Relaxed structures from a DFT study of AlH(EtCp) adsorbed on Al-terminated NiAl(100)

They can include metastable forms and reference structures, such as a clean host or a free molecule. Learned potentials proposed many of the starting structures, and made any amorphous part.

A slab (Al49C7H10Ni36), relaxed in rev-vdW-DF2 with the first 48 atoms held:
102
Lattice="10.3862 0 0 -3.9947 9.5872 0 0 0 27.5" pbc="T T F"
Al 1.997 0.4 6
Al 5.992 1.198 6
Al -0.399 1.997 6
Al 3.595 2.796 6
Al 7.59 3.595 6
Al 1.198 4.394 6
Al 5.193 5.193 6
Al -1.198 5.992 6
Al 2.796 6.791 6
Al 6.791 7.59 6
Al 0.399 8.389 6
Al 4.394 9.188 6
Ni 0 0 7.44
Ni 3.995 0.799 7.44
Ni 7.989 1.598 7.44
Ni 1.598 2.397 7.44
Ni 5.593 3.196 7.44
Ni -0.799 3.995 7.44
Ni 3.196 4.794 7.44
Ni 7.19 5.593 7.44
Ni 0.799 6.392 7.44
Ni 4.794 7.19 7.44
Ni -1.598 7.989 7.44
Ni 2.397 8.788 7.44
Al 1.997 0.4 8.881
Al 5.992 1.198 8.881
Al -0.399 1.997 8.881
Al 3.595 2.796 8.881
Al 7.59 3.595 8.881
Al 1.198 4.394 8.881
Al 5.193 5.193 8.881
Al -1.198 5.992 8.881
Al 2.796 6.791 8.881
Al 6.791 7.59 8.881
Al 0.399 8.389 8.881
Al 4.394 9.188 8.881
Ni 0 0 10.321
Ni 3.995 0.799 10.321
Ni 7.989 1.598 10.321
Ni 1.598 2.397 10.321
Ni 5.593 3.196 10.321
Ni -0.799 3.995 10.321
Ni 3.196 4.794 10.321
Ni 7.19 5.593 10.321
Ni 0.799 6.392 10.321
Ni 4.794 7.19 10.321
Ni -1.598 7.989 10.321
Ni 2.397 8.788 10.321
Al 3.62 2.808 11.748
Al 1.993 0.364 11.755
Al 6.013 1.218 11.76
Al -0.42 1.992 11.772
Al 7.58 3.591 11.783
Al 1.195 4.416 11.772
Al 5.194 5.191 11.767
Al -1.189 6.007 11.774
Al 2.785 6.782 11.763
Al 6.796 7.599 11.759
Al 0.385 8.357 11.762
Al 4.396 9.2 11.76
Ni 1.621 2.386 13.008
Ni 3.985 0.799 13.133
Ni 2.389 8.795 13.141
Ni -0.81 3.998 13.226
Ni 3.217 4.788 13.219
Ni 7.186 5.626 13.157
Ni 4.808 7.181 13.228
Ni 6.392 9.57 13.216
Ni 8.025 1.636 13.33
Ni 5.565 3.211 13.278
Ni 0.787 6.332 13.342
Ni -1.631 7.995 13.341
Al 2 0.473 14.648
Al 5.957 1.175 14.57
Al 2.801 6.813 14.577
Al 0.421 8.424 14.55
Al 4.36 9.184 14.573
Al -0.311 1.992 14.677
Al 3.554 2.754 14.668
Al 7.572 3.606 14.672
Al 1.244 4.301 14.678
Al 5.171 5.192 14.697
Al -1.22 5.963 14.656
Al 6.752 7.602 14.685
Al 1.631 2.374 16.504
C 7.375 4.475 16.497
C 6.099 5.401 16.499
C 6.663 6.839 16.658
C -1.856 5.426 16.771
H -1.575 8.703 17.044
C -2.335 6.71 17.06
H -0.902 5.062 17.167
H 6.063 7.556 17.236
H 7.323 3.705 17.287
H 5.437 5.149 17.346
H 0.483 7.184 17.282
C -1.568 7.814 17.71
H 1.617 2.339 18.11
C -0.142 7.485 18.139
H -2.164 8.138 18.584
H 0.332 8.364 18.599
H -0.12 6.663 18.87

A slab (Al49C7H10Ni36), relaxed in rev-vdW-DF2 with the first 48 atoms held:
102
Lattice="10.3862 0 0 -3.9947 9.5872 0 0 0 27.5" pbc="T T F"
Al 1.997 0.4 6
Al 5.992 1.198 6
Al -0.399 1.997 6
Al 3.595 2.796 6
Al 7.59 3.595 6
Al 1.198 4.394 6
Al 5.193 5.193 6
Al -1.198 5.992 6
Al 2.796 6.791 6
Al 6.791 7.59 6
Al 0.399 8.389 6
Al 4.394 9.188 6
Ni 0 0 7.44
Ni 3.995 0.799 7.44
Ni 7.989 1.598 7.44
Ni 1.598 2.397 7.44
Ni 5.593 3.196 7.44
Ni -0.799 3.995 7.44
Ni 3.196 4.794 7.44
Ni 7.19 5.593 7.44
Ni 0.799 6.392 7.44
Ni 4.794 7.19 7.44
Ni -1.598 7.989 7.44
Ni 2.397 8.788 7.44
Al 1.997 0.4 8.881
Al 5.992 1.198 8.881
Al -0.399 1.997 8.881
Al 3.595 2.796 8.881
Al 7.59 3.595 8.881
Al 1.198 4.394 8.881
Al 5.193 5.193 8.881
Al -1.198 5.992 8.881
Al 2.796 6.791 8.881
Al 6.791 7.59 8.881
Al 0.399 8.389 8.881
Al 4.394 9.188 8.881
Ni 0 0 10.321
Ni 3.995 0.799 10.321
Ni 7.989 1.598 10.321
Ni 1.598 2.397 10.321
Ni 5.593 3.196 10.321
Ni -0.799 3.995 10.321
Ni 3.196 4.794 10.321
Ni 7.19 5.593 10.321
Ni 0.799 6.392 10.321
Ni 4.794 7.19 10.321
Ni -1.598 7.989 10.321
Ni 2.397 8.788 10.321
Al 2.835 6.791 11.748
Al 1.988 0.412 11.779
Al 5.977 1.184 11.769
Al -0.396 2.005 11.752
Al 3.598 2.787 11.789
Al 7.585 3.611 11.766
Al 1.214 4.371 11.765
Al 5.213 5.191 11.797
Al -1.208 5.997 11.761
Al 6.772 7.584 11.788
Al 0.387 8.412 11.768
Al 4.383 9.173 11.766
Ni 0.848 6.399 13.078
Ni 10.336 0.031 13.198
Ni 7.977 1.599 13.184
Ni 5.63 3.149 13.233
Ni -0.794 4.016 13.184
Ni -1.607 7.985 13.206
Ni 2.371 8.753 13.241
Ni 3.961 0.782 13.31
Ni 1.595 2.4 13.296
Ni 3.195 4.805 13.254
Ni 7.237 5.623 13.344
Ni 4.785 7.174 13.33
Al 1.941 0.377 14.634
Al 6.002 1.155 14.622
Al -0.434 2.019 14.594
Al 3.613 2.817 14.632
Al 7.626 3.576 14.614
Al 5.216 5.142 14.631
Al -1.102 6.008 14.636
Al 2.765 6.778 14.637
Al 6.793 7.646 14.649
Al 4.369 9.218 14.607
Al 1.161 4.406 14.655
Al 0.358 8.351 14.674
H 2.397 6.747 16.285
Al 0.638 6.305 16.622
H -0.296 2.966 17.265
H 2.141 2.97 17.894
H 8.18 5.135 18.218
C 0.013 3.211 18.307
H 1.329 1.486 18.427
C -1.199 5.505 18.408
C -0.035 4.699 18.482
C -0.836 6.86 18.543
H -1.509 7.714 18.485
C 1.373 2.574 18.579
C 1.077 5.573 18.642
C 0.578 6.933 18.682
H 2.114 5.28 18.793
H -0.76 2.751 18.947
H 1.168 7.822 18.896
H 1.707 2.764 19.61

A slab (Al49C7H10Ni36), relaxed in rev-vdW-DF2 with the first 48 atoms held:
102
Lattice="10.3862 0 0 -3.9947 9.5872 0 0 0 27.5" pbc="T T F"
Al 1.997 0.4 6
Al 5.992 1.198 6
Al -0.399 1.997 6
Al 3.595 2.796 6
Al 7.59 3.595 6
Al 1.198 4.394 6
Al 5.193 5.193 6
Al -1.198 5.992 6
Al 2.796 6.791 6
Al 6.791 7.59 6
Al 0.399 8.389 6
Al 4.394 9.188 6
Ni 0 0 7.44
Ni 3.995 0.799 7.44
Ni 7.989 1.598 7.44
Ni 1.598 2.397 7.44
Ni 5.593 3.196 7.44
Ni -0.799 3.995 7.44
Ni 3.196 4.794 7.44
Ni 7.19 5.593 7.44
Ni 0.799 6.392 7.44
Ni 4.794 7.19 7.44
Ni -1.598 7.989 7.44
Ni 2.397 8.788 7.44
Al 1.997 0.4 8.881
Al 5.992 1.198 8.881
Al -0.399 1.997 8.881
Al 3.595 2.796 8.881
Al 7.59 3.595 8.881
Al 1.198 4.394 8.881
Al 5.193 5.193 8.881
Al -1.198 5.992 8.881
Al 2.796 6.791 8.881
Al 6.791 7.59 8.881
Al 0.399 8.389 8.881
Al 4.394 9.188 8.881
Ni 0 0 10.321
Ni 3.995 0.799 10.321
Ni 7.989 1.598 10.321
Ni 1.598 2.397 10.321
Ni 5.593 3.196 10.321
Ni -0.799 3.995 10.321
Ni 3.196 4.794 10.321
Ni 7.19 5.593 10.321
Ni 0.799 6.392 10.321
Ni 4.794 7.19 10.321
Ni -1.598 7.989 10.321
Ni 2.397 8.788 10.321
Al 5.977 1.233 11.746
Al 1.991 0.4 11.791
Al -0.404 1.979 11.767
Al 3.585 2.812 11.797
Al 7.579 3.583 11.764
Al 1.213 4.397 11.767
Al 5.194 5.173 11.789
Al -1.194 6 11.757
Al 2.804 6.783 11.761
Al 6.809 7.586 11.777
Al 0.374 8.393 11.766
Al 4.423 9.186 11.767
Ni 2.389 8.836 13.077
Ni 7.966 1.567 13.236
Ni 1.542 2.421 13.24
Ni -0.8 3.987 13.172
Ni 7.24 5.559 13.21
Ni 0.812 6.405 13.186
Ni 4.793 7.179 13.204
Ni 4.014 0.796 13.253
Ni 5.583 3.176 13.323
Ni 3.189 4.843 13.342
Ni -1.579 7.986 13.3
Ni 6.401 9.558 13.311
Al 2.021 0.425 14.633
Al 5.997 1.165 14.636
Al -0.444 1.997 14.616
Al 3.544 2.796 14.629
Al 7.627 3.584 14.611
Al 1.154 4.423 14.626
Al 5.234 5.21 14.638
Al -1.162 5.965 14.619
Al 2.778 6.886 14.634
Al 6.795 7.534 14.615
Al 0.437 8.354 14.672
Al 4.384 9.142 14.657
H 6.057 0.806 16.284
Al 2.478 8.625 16.625
H 5.852 7.868 17.29
H 9.675 0.733 17.847
H 3.799 5.862 18.214
C 5.58 8.194 18.32
H 0.824 0.036 18.398
C 3.365 6.843 18.407
H 1.179 6.397 18.47
C 1.989 7.12 18.535
C 4.097 8.055 18.488
C 10.121 0.012 18.551
C 1.829 8.527 18.68
C 3.155 9.109 18.651
H 7.377 0.575 18.804
H 0.904 9.06 18.889
H 6.086 7.473 18.986
H 9.912 0.361 19.574

A slab (Al49C7H10Ni36), relaxed in rev-vdW-DF2 with the first 48 atoms held:
102
Lattice="10.3862 0 0 -3.9947 9.5872 0 0 0 27.5" pbc="T T F"
Al 1.997 0.4 6
Al 5.992 1.198 6
Al -0.399 1.997 6
Al 3.595 2.796 6
Al 7.59 3.595 6
Al 1.198 4.394 6
Al 5.193 5.193 6
Al -1.198 5.992 6
Al 2.796 6.791 6
Al 6.791 7.59 6
Al 0.399 8.389 6
Al 4.394 9.188 6
Ni 0 0 7.44
Ni 3.995 0.799 7.44
Ni 7.989 1.598 7.44
Ni 1.598 2.397 7.44
Ni 5.593 3.196 7.44
Ni -0.799 3.995 7.44
Ni 3.196 4.794 7.44
Ni 7.19 5.593 7.44
Ni 0.799 6.392 7.44
Ni 4.794 7.19 7.44
Ni -1.598 7.989 7.44
Ni 2.397 8.788 7.44
Al 1.997 0.4 8.881
Al 5.992 1.198 8.881
Al -0.399 1.997 8.881
Al 3.595 2.796 8.881
Al 7.59 3.595 8.881
Al 1.198 4.394 8.881
Al 5.193 5.193 8.881
Al -1.198 5.992 8.881
Al 2.796 6.791 8.881
Al 6.791 7.59 8.881
Al 0.399 8.389 8.881
Al 4.394 9.188 8.881
Ni 0 0 10.321
Ni 3.995 0.799 10.321
Ni 7.989 1.598 10.321
Ni 1.598 2.397 10.321
Ni 5.593 3.196 10.321
Ni -0.799 3.995 10.321
Ni 3.196 4.794 10.321
Ni 7.19 5.593 10.321
Ni 0.799 6.392 10.321
Ni 4.794 7.19 10.321
Ni -1.598 7.989 10.321
Ni 2.397 8.788 10.321
Al 1.216 4.359 11.748
Al 1.994 0.422 11.789
Al 5.975 1.197 11.771
Al -0.39 2.013 11.765
Al 3.607 2.779 11.799
Al 7.594 3.615 11.769
Al 5.201 5.192 11.79
Al -1.224 5.995 11.764
Al 2.825 6.785 11.764
Al 6.772 7.595 11.776
Al 0.389 8.397 11.759
Al 4.386 9.183 11.756
Ni 0.814 6.345 13.072
Ni 10.333 0.034 13.201
Ni 7.986 1.61 13.178
Ni -0.776 4.032 13.236
Ni -1.609 8.005 13.197
Ni 2.378 8.771 13.184
Ni 3.99 0.737 13.35
Ni 1.605 2.415 13.326
Ni 5.652 3.176 13.25
Ni 3.185 4.793 13.265
Ni 7.192 5.632 13.3
Ni 4.783 7.199 13.291
Al 1.943 0.379 14.649
Al 6.032 1.165 14.627
Al -0.439 2.01 14.609
Al 3.646 2.79 14.626
Al 7.639 3.607 14.623
Al 1.193 4.434 14.636
Al 5.185 5.177 14.629
Al 6.785 7.65 14.635
Al 0.413 8.28 14.628
Al 4.355 9.215 14.616
Al -1.18 6.048 14.655
Al 2.769 6.824 14.668
H 1.07 4.821 16.268
Al 0.797 6.63 16.67
H 3.39 4.677 17.587
H -1.275 8.251 18.319
H 1.198 9.32 18.314
H 1.143 3.868 18.485
C -0.344 7.714 18.488
C 0.953 8.274 18.485
C -0.215 6.304 18.629
C 1.893 7.221 18.637
H 2.975 7.33 18.641
C 3.221 4.458 18.654
H -1.028 5.581 18.672
H 3.559 3.429 18.843
C 1.182 5.985 18.751
C 1.747 4.619 19.024
H 3.862 5.134 19.24
H 1.611 4.396 20.097

A slab (Al49C7H10Ni36), relaxed in rev-vdW-DF2 with the first 48 atoms held:
102
Lattice="10.3862 0 0 -3.9947 9.5872 0 0 0 27.5" pbc="T T F"
Al 1.997 0.4 6
Al 5.992 1.198 6
Al -0.399 1.997 6
Al 3.595 2.796 6
Al 7.59 3.595 6
Al 1.198 4.394 6
Al 5.193 5.193 6
Al -1.198 5.992 6
Al 2.796 6.791 6
Al 6.791 7.59 6
Al 0.399 8.389 6
Al 4.394 9.188 6
Ni 0 0 7.44
Ni 3.995 0.799 7.44
Ni 7.989 1.598 7.44
Ni 1.598 2.397 7.44
Ni 5.593 3.196 7.44
Ni -0.799 3.995 7.44
Ni 3.196 4.794 7.44
Ni 7.19 5.593 7.44
Ni 0.799 6.392 7.44
Ni 4.794 7.19 7.44
Ni -1.598 7.989 7.44
Ni 2.397 8.788 7.44
Al 1.997 0.4 8.881
Al 5.992 1.198 8.881
Al -0.399 1.997 8.881
Al 3.595 2.796 8.881
Al 7.59 3.595 8.881
Al 1.198 4.394 8.881
Al 5.193 5.193 8.881
Al -1.198 5.992 8.881
Al 2.796 6.791 8.881
Al 6.791 7.59 8.881
Al 0.399 8.389 8.881
Al 4.394 9.188 8.881
Ni 0 0 10.321
Ni 3.995 0.799 10.321
Ni 7.989 1.598 10.321
Ni 1.598 2.397 10.321
Ni 5.593 3.196 10.321
Ni -0.799 3.995 10.321
Ni 3.196 4.794 10.321
Ni 7.19 5.593 10.321
Ni 0.799 6.392 10.321
Ni 4.794 7.19 10.321
Ni -1.598 7.989 10.321
Ni 2.397 8.788 10.321
Al 1.986 0.403 11.753
Al 6.037 1.212 11.753
Al -0.399 1.989 11.795
Al 3.589 2.807 11.757
Al 7.618 3.58 11.778
Al 1.208 4.396 11.794
Al 5.145 5.192 11.762
Al -1.175 5.971 11.776
Al 2.766 6.773 11.788
Al 6.772 7.634 11.761
Al 0.405 8.343 11.752
Al 4.397 9.222 11.786
Ni 7.151 5.619 13.013
Ni 4.054 0.759 13.097
Ni 1.606 2.391 13.248
Ni 5.614 3.221 13.17
Ni 4.775 7.198 13.165
Ni -1.61 7.964 13.161
Ni 2.364 8.806 13.194
Ni -0.768 3.974 13.288
Ni 0.008 0.02 13.355
Ni 8.035 1.673 13.395
Ni 3.184 4.781 13.365
Ni 0.747 6.325 13.381
Al 2.104 0.366 14.546
Al 5.978 1.221 14.585
Al 3.665 2.712 14.553
Al 2.803 6.839 14.616
Al 0.374 8.389 14.596
Al 4.354 9.156 14.599
Al -0.358 2.009 14.74
Al 7.543 3.716 14.689
Al 1.191 4.356 14.726
Al 5.214 5.219 14.681
Al -1.324 6.002 14.682
Al 6.777 7.569 14.672
Al 7.087 5.682 16.492
C 0.295 2.32 16.812
C 1.065 3.596 16.788
H 0.827 1.362 16.884
H 2.161 3.577 16.866
H 8.331 0.857 17.139
C -0.864 2.555 17.625
C 0.301 4.522 17.555
H 0.579 5.562 17.733
H 6.696 2.673 17.846
C 8.53 1.507 18.017
C -0.869 3.907 18.014
H 7.015 5.746 18.096
C 7.209 2.028 18.577
H -1.656 4.399 18.581
H 9.016 0.837 18.751
H 6.537 1.192 18.818
H 7.361 2.615 19.494

A slab (Al49C7H10Ni36), relaxed in rev-vdW-DF2 with the first 48 atoms held:
102
Lattice="10.3862 0 0 -3.9947 9.5872 0 0 0 27.5" pbc="T T F"
Al 1.997 0.4 6
Al 5.992 1.198 6
Al -0.399 1.997 6
Al 3.595 2.796 6
Al 7.59 3.595 6
Al 1.198 4.394 6
Al 5.193 5.193 6
Al -1.198 5.992 6
Al 2.796 6.791 6
Al 6.791 7.59 6
Al 0.399 8.389 6
Al 4.394 9.188 6
Ni 0 0 7.44
Ni 3.995 0.799 7.44
Ni 7.989 1.598 7.44
Ni 1.598 2.397 7.44
Ni 5.593 3.196 7.44
Ni -0.799 3.995 7.44
Ni 3.196 4.794 7.44
Ni 7.19 5.593 7.44
Ni 0.799 6.392 7.44
Ni 4.794 7.19 7.44
Ni -1.598 7.989 7.44
Ni 2.397 8.788 7.44
Al 1.997 0.4 8.881
Al 5.992 1.198 8.881
Al -0.399 1.997 8.881
Al 3.595 2.796 8.881
Al 7.59 3.595 8.881
Al 1.198 4.394 8.881
Al 5.193 5.193 8.881
Al -1.198 5.992 8.881
Al 2.796 6.791 8.881
Al 6.791 7.59 8.881
Al 0.399 8.389 8.881
Al 4.394 9.188 8.881
Ni 0 0 10.321
Ni 3.995 0.799 10.321
Ni 7.989 1.598 10.321
Ni 1.598 2.397 10.321
Ni 5.593 3.196 10.321
Ni -0.799 3.995 10.321
Ni 3.196 4.794 10.321
Ni 7.19 5.593 10.321
Ni 0.799 6.392 10.321
Ni 4.794 7.19 10.321
Ni -1.598 7.989 10.321
Ni 2.397 8.788 10.321
Al 1.986 0.377 11.736
Al 3.617 2.81 11.733
Al 6.01 1.201 11.752
Al -0.401 1.998 11.766
Al 7.6 3.591 11.757
Al 1.195 4.394 11.751
Al 5.18 5.218 11.778
Al -1.197 5.989 11.753
Al 2.795 6.793 11.807
Al 6.762 7.595 11.78
Al 0.403 8.373 11.751
Al 4.395 9.191 11.782
Ni 3.99 0.794 13.11
Ni 1.654 2.368 13.141
Ni 7.199 5.589 13.119
Ni 5.633 3.225 13.208
Ni 3.211 4.777 13.231
Ni -1.61 7.949 13.216
Ni 2.397 8.802 13.239
Ni 7.984 1.655 13.283
Ni -0.831 4.026 13.252
Ni 0.734 6.374 13.253
Ni -3.979 9.578 13.264
Ni 4.751 7.217 13.39
Al 1.21 4.33 14.539
Al 2.035 0.398 14.562
Al 5.928 1.218 14.565
Al -0.329 2.022 14.563
Al 3.614 2.76 14.551
Al 0.374 8.433 14.573
Al 4.389 9.295 14.625
Al 7.601 3.606 14.73
Al 5.205 5.146 14.662
Al -1.219 5.993 14.735
Al 2.64 6.733 14.699
Al 6.821 7.577 14.664
H 4.393 9.057 16.341
C 7.341 4.571 16.508
Al 4.295 7.286 16.506
C 5.859 5.047 16.61
C -2.164 5.873 16.561
C 7.173 7.039 16.601
H 0.547 4.948 17.08
H -2.815 7.917 17.139
H 5.228 4.33 17.161
C 5.921 6.44 17.266
H 7.594 3.917 17.364
H -0.612 3.83 17.834
C -1.263 5.925 17.805
H -0.773 6.916 17.845
C -0.189 4.844 17.9
H 6.01 6.386 18.368
H -1.909 5.865 18.706
H 0.372 4.917 18.844
